orthorhombic Al2Ge2S7 (Imm2)
functional: r²SCAN+rVV10
shear modulus: 20 GPa
E: 50 GPa

rhombohedral CdSnI6 (cadmium tin iodide) (R3)
functional: r²SCAN+rVV10
shear modulus: 8 GPa
E: 20 GPa

SnIrO4 (Cmmm)
functional: r2SCAN
shear modulus: 89 GPa
E: 236 GPa

trigonal Si4C4O (P-3m1)
functional: r2SCAN
shear modulus: 184 GPa
E: 434 GPa

triclinic GaAl(H2S)BrCl5·H2O (P-1)
functional: r²SCAN+rVV10
shear modulus: 4 GPa
E: 10 GPa

RaLa4Ti4O15 (P-3c1)
functional: r2SCAN
shear modulus: 81 GPa
E: 209 GPa

tetragonal Cu3AlS4 (copper aluminum sulfide) (I-42m)
functional: r2SCAN
shear modulus: 24 GPa
E: 66 GPa

monoclinic Ta5Nb4Ni28 intermetallic (P2_1/m)
functional: r2SCAN
shear modulus: 86 GPa
E: 229 GPa